compound; symmetry; theory; formation energy [eV per atom]; lab value
AlSb; F-43m; DFT-PBEsol; -0.12; formation enthalpy = -50.2 kJ/mol (zincblende, 300 K)